Simulation summary

compound  system  functional  remark  reaction energy from the separated reactants to the adsorbed products [eV]
OH-terminated amorphous SiO₂ (4.1 OH nm⁻²)  reaction O-H* + HfCp(NMe2)3 → O-Hf(C5H5)(NMe2)2* + HNMe2 (HfCp(NMe2)3 = (cyclopentadienyl)tris(dimethylamido)hafnium) at a full inhibitor layer of trimethoxy(propyl)silane (bound by Si(nPr)(OMe)3 + H* → SiC5H13O2* + CH4O; 2.8 per nm²), supercell area of 1.45 nm²  rev-vdW-DF2//r2SCAN+rVV10  not checked against measurements; a spectator ligand has slipped on or left its metal; one patch of a glass that a learned potential made; the slab has a lower form  2.67